SnSiGe<sub>2</sub> (Pmm2) / DFT-PBE / average volume per atom 26 Å³ per atom
trigonal ReMo₂WS₈ (P3m1, #156), under biaxial strain of +1% in the (0001) plane / PBE+D3(BJ) / unit-cell edge length a 3.180 Å / unit-cell parameter c 23.91 Å / crystallographic density D<sub>x</sub> 6.491 g/cm^3 / average nearest-neighbor distance 2.404 Å / minimum first-shell coordination distance d<sub>min</sub> of Re 2.388 Å / maximum distance from Re to its first-shell neighbors 2.391 Å
GeSb2Se2Te2, sheet / DFT-HSE06 (remark: doubtful: the k-points may have missed a band edge, or a crossing of bands) / calculated bandgap energy 0.5 eV
Mg<sub>5</sub>Zn<sub>3</sub>O<sub>8</sub> (R3m), -2.25% (0001) biaxial strain / rigid-ion Morse (force field) / average volume per atom 9 Å³ per atom